Simulation summary

Compound; Symmetry; System; Functional; Remark; Result
ordered Mg0.125Cd0.875Te; I-42m; vanadium at the Cd position (site 3 of 3), site fraction 1/14; HSE06; doubtful: it includes the strain energy of another functional's geometry; substitution energy 0.07 eV
Fr2Se; -; film, in (110) orientation,, approximately 15 Å thick; HSE12; -; computed band gap 2.15 eV
MgAgSn; F-43m; -; r²SCAN-L; doubtful: it includes the strain energy of another functional's geometry; formation energy -0.10 eV per atom
ordered Ba0.5Sr0.25Ca0.25S; P2/m; As at the S position (next to 3 Ba, 1 Ca and 2 Sr), site fraction 1/16; AM05; -; net spin moment of the cell 0.997 μB
Y4PdAg2Ga (10-10); R-3m; film thickness 7.2 Å; GGA-PBEsol; -; work function 3.21 eV
MgCd5Se2Te4; P3m1; neutral vacancy on the Se sublattice (site 2 of 2), 36-atom cell, chemical potentials of the pure elements; r²SCAN; -; formation energy 3.17 eV
SrGe2 (strontium digermanide); R-3m; (11-20) surface, film thickness 4.1 Å; r²SCAN; -; surface energy 0.64 J/m²
VNCl4; P-1; neutral vacancy on the N sublattice, 36-atom supercell; vdW-DF2; -; "net spin moment of the cell 1 μB; largest spin moment on one atom 0.975 μB"